Crystal; Symmetry; System; Method; Calculated VBM–CBM gap [eV]
Pd2Cu (001) surface; I4/mmm; 11.0 Å film; HISS; 0.0
MgLaNi2Si2 (11-20) surface; P-3m1; 8.2 Å film; WC; 0.0
CaB2SnO6; R-3; -; GW (G0W0@r2SCAN); 6.7
RhPd2Cu5; I4/mmm; (100) surface, 9.5 Å film; HSE; 0.0
ordered Ta0.25Nb0.75Cr2; P-4m2; -; LAK; 0.0
ZrS2Br2; P-1; sheet, 1 layer; HSE06+D3(BJ); 2.5
YCuSi3 (100) surface; P2/m; 7.9 Å film; OFR2; 0.0
PbCuAsF; P4/nmm; -; MS-PBEl; 0.0
Mo2W2PdPt7; Pmm2; -; LDA; 0.0
BaMgAl2; C2/m; -; r2SCAN+SOC; 0.0
Hf2ZrRhAu2Al3; Amm2; -; r2SCAN+SOC; 0.0
CoPtCu2 (110) surface; P4mm; 7.5 Å film; HISS; 0.0